Calculated properties

Calculations on HfAg2Zn (Fm-3m) with r2SCAN yield a volume of 17.3 Å³ per atom.
Calculations on Pt6ZnGa (P4/mmm, No. 123) with r2SCAN yield a colour CIELAB (L*) of 83, a colour CIELAB (a*) of -4, a colour CIELAB (b*) of -1 and a colour CIELAB (C*) of 5.
Calculations on KV5S8 (Cm, No. 8) with r2SCAN yield a bulk over shear modulus of 1.56, a longitudinal sound speed of 5.79 km/s, a transverse sound speed of 3.41 km/s, a mean sound speed of 3.77 km/s, a Debye temperature of 426 K and a minimum lattice thermal conductivity of 1.0 W/(m K).
With r2SCAN, we obtain for ScZn3P3 (P6_3/mmc, No. 194) a bulk modulus of 87 GPa.
With HSE06, we obtain for PaNbVO6 (P-31c) a calculated band gap of 2.08 eV.
Calculations on NiPd4CuGa2 (P4/mmm) with r2SCAN (remark: elastically unstable) yield an elastic constant (C11) of 282 GPa, an elastic constant (C12) of 76.0 GPa, an elastic constant (C13) of 155 GPa, an elastic constant (C33) of 250 GPa, an elastic constant (C44) of 82.3 GPa and an elastic constant (C66) of -14.6 GPa.
Calculations on Mn3WO6 (R-3, No. 148) with r2SCAN+U yield a mean Bader basin volume (Mn) of 10.4 Å³, a mean Bader basin volume (W) of 8.4 Å³ and a mean Bader basin volume (O) of 13.4 Å³.
With r2SCAN, we obtain for Ti2NbZn3 (P4/mmm) a nearest neighbours (Ti–Zn) of 2.77 Å and a nearest neighbours (Nb–Zn) of 2.82 Å.
Calculations on Ba3LaRuIrO9 (P6_3mc, No. 186) with r2SCAN yield a quadrupole coupling size (Ru) of 13.9 MHz and a highest NQR line (Ru) of 4.15 MHz.
With r2SCAN, we obtain for Li2Sc2TiS6 (C2/m, No. 12) a quadrupole coupling size (Sc) of 3.22 MHz, a highest NQR line (Sc) of 0.681 MHz, a field gradient Vzz (Ti) of -1.40 ×10²¹ V/m², a field gradient's asymmetry (Ti) of 0.37, a quadrupole coupling size (Ti) of 8.38 MHz and a highest NQR line (Ti) of 1.77 MHz.
With HSE06, we obtain for Na2In2B2P4O16(OH)2 (P2_1/c, No. 14) a calculated band gap of 6.30 eV.
With r2SCAN+SOC, we obtain for WS2 (P-6m2, No. 187) a valence spin splitting of 0.00 meV and a conduction spin splitting of 220 meV.
Calculations on Sr2YSe3 (P-3m1) with r2SCAN+rVV10 yield an interband ε2 (3 eV) of 0.43 and an interband ε2 (5 eV) of 5.6.
With r2SCAN+rVV10 shifted to the HSE06 gap, we obtain for InNpSnCl6 (P-31c) an onset of direct absorption at 1 per μm of 4.23 eV, a calculated onset above band gap of 0.77 eV, an onset of direct absorption at 10 per μm of 4.78 eV, a direct absorption at 589 nm of 0.00 per μm and an efficiency of an ideal solar cell 0.5 μm thick by direct absorption of 0.4 %.
Calculations on ZrGaAl2 (I4/mmm) with r2SCAN yield a nearest neighbours (Al–Al) of 2.77 Å and a nearest neighbours (Zr–Ga) of 2.77 Å.
With r2SCAN, we obtain for Ti4Co2Zn5 (P2/m, No. 10) a calculated band gap of 0.00 eV.
With r2SCAN, we obtain for Ba3Te2O9 (P6_3/mmc, No. 194) an electron mass (in the ab plane) of 0.51 m_e and an electron mass (along c) of 0.50 m_e.
Calculations on Ti2V3Al3 (Pmmm, No. 47) with r2SCAN yield a log moment slope with log volume of 9.64 and a hydrostatic bulk modulus of 115 GPa.
With r2SCAN, we obtain for GdMgPt (P-62m, No. 189) a unscreened plasma energy of free electrons of 3.23 eV, a least unscreened plasma energy over polarisations of 2.61 eV, a lowest plasmon of 12.73 eV, a plasmonic quality −ε1/ε2 at 633 nm of 0.18, a sunlight absorbed by an opaque piece of 40 % and a daylight through a 10 nm film of 28 %.
With r2SCAN+rVV10, we obtain for C10H18P2Pb (C2/c, No. 15) an electrons per atom (filled shells, Pb 6s) of 1.9, a band centre from the valence band top (filled shells, Pb 6s) of -6.84 eV, an electrons per atom (filled shells, Pb 6p) of 1.7, a band centre from the valence band top (filled shells, Pb 6p) of -1.63 eV, an electrons per atom (filled shells, C 2p) of 3.3 and a band centre from the valence band top (filled shells, C 2p) of -5.44 eV.
With r2SCAN+rVV10, we obtain for Ta3TeCl7 (P-3m1, No. 164) a mean Bader charge (Ta) of 1.61 e, a mean Bader charge (Te) of -0.40 e and a mean Bader charge (Cl) of -0.63 e.
Calculations on Na6AtBr5 (C2/m, No. 12) with r2SCAN+rVV10 shifted to the HSE06 gap yield an onset of direct absorption at 1 per μm of 4.64 eV, a calculated onset above band gap of 0.10 eV, an onset of direct absorption at 10 per μm of 5.78 eV, a direct absorption at 589 nm of 0.00 per μm and an efficiency of an ideal solar cell 0.5 μm thick by direct absorption of 0.0 %.
With r2SCAN, we obtain for PtGe2 (Pnnm, No. 58) a wavelength (dip in reflectance) of 700 nm and a reflectance (dip in reflectance) of 40 %.
With r2SCAN+U, we obtain for Ce4NbO10 (R-3m) a states at the Fermi level of 0.39 per eV per atom.